{"formula": "Sc2CuAg", "sg": "P4/mmm", "xc": "r²SCAN", "Vzz at the Sc nucleus [×10²¹ V/m²]": 0.19, "(Vxx − Vyy)/Vzz at the Sc site": 0.87, "magnitude of the Sc quadrupole coupling constant [MHz]": 1.01, "highest NQR transition frequency for Sc [MHz]": 0.199, "Vzz at the Cu nucleus [×10²¹ V/m²]": -0.29, "(Vxx − Vyy)/Vzz at the Cu site": 0.00}